Calculated properties

- tetragonal CoNiBe3 (I4mm): DFT (r2SCAN) crystal density 5.70 g/cm3, ΔE vs. competing phases 20 meV atom⁻¹, cohesive energy (E_coh) 4.47 eV per atom, DOS at E_F 0.21 per eV per atom
- Si2O3F2 (Fdd2): hybrid DFT (HSE06) computed smallest direct band-gap energy E_g,dir 7.96 eV